We ran PBEsol on the Σ73 (11 5 0)[001] symmetric tilt grain boundary in bcc Mo (remark: not checked against measurements) and found that its work of separation of the interface is 4.71 J/m^2.

When molybdenum replacing cadmium in zinc-blende CdS (each chemical potential set to the energy per atom of the pure element) is calculated with r2SCAN with HSE06 band edges (remark: not checked against measurements), the formation energy for E$_F$ in the middle of the band gap is 1.47 eV and the defect charge state q (E$_F$ at midgap) is 2 e.

We ran HSE06 on r2SCAN geometries on an O atom (bonded to 4 In and 1 Ga; 2.63 Å from the defect) at interstitial H (charge -1; as H on metal; nearest metals Ga at 1.7 Å, In at 1.7 Å, Ga at 2.6 Å, In at 2.9 Å and In at 3.4 Å) in amorphous In-Ga mixed oxide with a molar In-to-Ga ratio of 3:1 (remark: such values missed their lab check; a learned potential made the glass; usually not the lowest form at this charge; includes a lasting rearrangement of the glass) and found that its C_Q(¹⁷O) is 1.89 MHz.

We ran r2SCAN with HSE06 band edges on boron replacing beryllium in wurtzite BeO (P6$_3$mc) (remark: the host's gap may be too narrow; this method missed its lab check) and found that its trap level E$_t$ − E$_v$ (-/+) is 7.53 eV and its trap depth E$_c$ − E$_t$ (-/+) is 2.04 eV.

When the reaction Hf* + 4 F* + 2 CH3SH(g) → Hf vacancy + HfF2(SCH3)2(g) + 2 HF(g) at a top Hf atom (originally bonded to 6 F) on HfF4(100) (1.52 nm² cell) is calculated with rev-vdW-DF2//r2SCAN+rVV10 (remark: r2SCAN+rVV10 missed its lab check on which materials etch), the overall reaction energy, normalised to the number of atoms removed is 4.53 eV.

When a surface Ru atom (bonded to 9 Ru, and to O of the adsorbate; 0.1 Å above the adsorbate-free surface's top heavy atom; one of 3 alike) beside reacted N2O (split into N2 (on Ru) and O (on Ru)) on bare Ru(0001) surface (at a coverage of 0.99/nm²) is calculated with r2SCAN ΔSCF on r2SCAN+rVV10 geometries (remark: other products may be lower), the Ru 3d5/2 binding energy (referenced to the Fermi level, calibrated to one measured line) is 279.98 eV, the Ru 3d5/2 binding energy shift relative to the substrate peak is -0.02 eV, the initial-state contribution to the substrate-referenced ruthenium 3d5/2 binding-energy shift is 0.06 eV and the final-state term of ΔE$_B$(Ru 3d5/2) relative to the substrate peak is -0.08 eV.

We ran LAK ΔSCF on r2SCAN geometries on a Ga atom (neighbours O at 1.78, 1.87, 1.87 and 1.90 Å; nearest metal Ga at 2.81 Å) in amorphous oxide with a metal composition of In:Ga:Zn = 1:1:2 (non-defective cell, melt-quench realization 1) (remark: not checked against measurements; a learned potential made the glass) and found that its Ga 2p core-level binding energy shift relative to the Ga average in the defect-free film is -0.03 eV.

We ran HSE06 (relaxed in HSE06) on an O vacancy in amorphous In-Ga oxide (In:Ga = 1:5) (180-atom sample no. 8) (remark: a learned potential made the glass; not checked against measurements; the RPA puts such levels lower in energy) and found that its defect level +2/0 below E$_C$ (positive = below the CBM), with each charge state at its minimum-energy site is -0.02 eV.

We ran B2GP-PLYP-D3(BJ)//ωB97X-D3(BJ) on the polar dissociation of an isolated ZnCl$_2$(C$_2$H$_4$) molecule to ZnCl(C$_2$H$_4$)⁺ and Cl⁻ by electron impact (remark: not checked against measurements) and found that its reaction threshold energy from thermochemistry at 0 K is 7.47 eV.

We ran r2SCAN on an O atom (bonded to 3 In; 3.19 Å from the defect) at interstitial H (charge -1; as H on metal; nearest metals Zn at 1.7 Å, In at 2.2 Å, In at 2.2 Å, Ga at 2.9 Å and In at 3.3 Å) in a-InGaZnO$_4$ at a low density of 4.75 g/cm³ (remark: such values missed their lab check; a learned potential made the glass; usually not the lowest form at this charge; includes a lasting rearrangement of the glass) and found that its C_Q(¹⁷O) is 4.19 MHz and its EFG asymmetry parameter η is 0.63.

When ZB Al$_{0.67}$Sc$_{0.33}$N containing 16.7% yttrium (cation basis) (zero pressure, one Al$_{24}$Sc$_{16}$Y$_8$N$_{48}$ SQS) is calculated with r2SCAN+rVV10, the ECN(N) is 3.7 and the mean bond length around N is 2.001 Å.

When a slab model of the orthorhombic Pca21 Hf$_{0.5}$Zr$_{0.5}$O$_2$ (001) surface (free-standing, 6 cation layers) (alternating hafnium and zirconium planes, polar c axis, 1 HCl taken up for every 26 Å² of each face, faces designated by the polarization as cut) is calculated with r2SCAN+rVV10 (remark: not checked against measurements; the film left that phase as it relaxed, and what it became depends on the search; sensitive to the arrangement of H), the vacuum level on the side the polarization points toward minus that on the opposite side is 0.00 eV.

We ran r2SCAN+rVV10 on the etch step (*O)Si(OH)3 + H2O(g) → *OH + Si(OH)4(g) (H2O breaking the last Si-O back bond, with a neighbouring group of the surface as the proton's relay; once the site has reacted with 1 H2O) on a-SiO$_2$ with 4.1 OH/nm² (initial first coordination shell of one Si: four O neighbors at 1.61, 1.62, 1.63, 1.64 Å, in-plane cell area 1.45 nm²) (remark: one patch of a glass that a learned potential made; one site of one small amorphous model; the surface is metastable, as it has a lower form) and found that its length of the new O-H bond in the product (shorter of two) is 0.96 Å and its length of the new O-H bond in the product (longer of two) is 0.97 Å.

We ran rev-vdW-DF2//r2SCAN+rVV10 on the reaction Ru(EtCp)2 → Ru(EtCp)* + EtCp* (Ru(EtCp)2 = bis(ethylcyclopentadienyl)ruthenium) at a full inhibitor layer of aniline (bound by aniline → C6H6N* + ½ H2; 5.4 per nm²) on pristine Cu(111) (cell footprint 1.48 nm²) (remark: not checked against measurements; a surface atom is drawn up, over an unknown barrier; from a constrained structure, not a true saddle) and found that its energy of the transition state with respect to the separated reactants is 3.24 eV, its E$_{TS}$ − E$_{IS}$, with the adsorbed state as initial state (IS) is 3.66 eV and its shift of the transition-state energy by the inhibitor, inhibited less uninhibited surface, each at its best site is 3.14 eV.

When aluminum replacing carbon in 4H-SiC (4H structure, defect on C_h with net charge +1 and 2 unpaired electrons) is calculated with r2SCAN, the minimum aluminum–silicon separation r$_{min}$ is 2.20 Å, the radial force constant of the shortest Al–Si pair is 17.0 eV/Å², the distance from Al to each of its 2nd to 4th closest Si neighbours is 2.25 Å and the bond-stretching force constant between aluminum and each of its 2nd to 4th closest silicon atoms is 11.5 eV/Å².

We ran r2SCAN-D4/SMD//B3LYP-D4 on F⁻-induced Si–Ge bond scission in the SiGe model cluster SiH$_2$(OH)-GeH$_3$ in water (plus 3 explicit H2O, etchant conc. 1 M, proceeding associatively) (remark: this method missed its lab check; the change with temperature is unreliable; rough, as its top isn't a saddle; ωB97M-V's barriers for Ge and SiGe are far above those from measured etch rates) and found that its decadic logarithm of the Eyring–Polanyi rate per bond in s⁻¹ at 80 °C with etchant at 1 mol dm⁻³ is 4.9.